Task: estimate the BEEF-vdW result for W2SiGe [Pmmm].
Answer: volume 15 Å³ per atom

Q: What does DFT (r2SCAN) give for TlSe-type InGaTe2 [I4/mcm] (biaxial ε∥ = -1%, (110) plane)?
A: The strain normal to the (110) plane is 0.765 %.

Task: estimate the rev-vdW-DF2+SOC result for tetragonal MnN (biaxial ε∥ = +0.8%, (001) plane).
Answer: net magnetic moment 0.0 μB per atom

Q: What does hybrid DFT (HSE06) give for monoclinic RhPt5 [C2/m] ([100] axis strained uniaxially by +2.4%)?
A: The theoretical band gap is 0.0 eV.

Q: What does DFT (r2SCAN) give for tetragonal In2Al2PSb3 [P-4m2]?
A: The mean electron effective mass is 0.08 electron masses.

Task: estimate the GFN1-xTB (tight binding) result for tetragonal InGa2Al2As5 [I-4m2] ([110] axis strained uniaxially by -1.5%).
Answer: energy relative to the unstrained cell 0.786 meV/atom and uniaxial stress, positive in tension -0.713 GPa

Q: What does hybrid DFT (HSE06) give for hexagonal NbIrGe [P-6m2]?
A: The lowest optical phonon at the zone centre (negative if imaginary) is 114.5 cm⁻¹.

Q: What does DFT (r2SCAN) give for orthorhombic PtGe2 [Pnnm]?
A: The density of states within about 0.2 eV of the Fermi level is 0.352 states/eV per atom, the Drude plasma energy (mean over directions) is 4.423 eV and the resistivity times mean free path, ρλ (mean over directions) is 16.26 10⁻¹⁶ Ω m².

Q: What does BEEF-vdW give for monoclinic CaPbC4N4S4 [C2] (remark: doubtful)?
A: The hole mass (harmonic mean over directions) is 1.603 m_e.

Q: What does HSE12 give for Ba2FeWO6 double perovskite [Fm-3m]?
A: The net magnetic moment is 0.4 μB per atom.

Q: What does DFT (r2SCAN) give for tetragonal Fr2AgBiBr5Cl [I4mm]?
A: The density is 5.520 g/cm³, the mean distance to the nearest neighbour is 3.025 Å, the lattice constant a is 8.045 Å, the lattice constant c is 11.13 Å, the mean distance from Cl to its 2 nearest neighbours is 2.717 Å and the mean distance from Br to its 2 nearest neighbours is 2.846 Å.

Q: What does hybrid DFT (HSE06) give for rhombohedral PbSi4C5 [R3m]?
A: The theoretical band gap is 0.7 eV.